Simulation summary

Calculations on the MgPbS2(0 1 0) surface (Pmmn) (8.5 Å thick layer) with r2SCAN yield an EA of 3.1 eV.